Computed values

With r2SCAN+rVV10, we obtain for the (100) surface of Y6Ge2Te3S (C2/m) (ending in Y over GeTe) an E_vac − EF of 3.59 eV.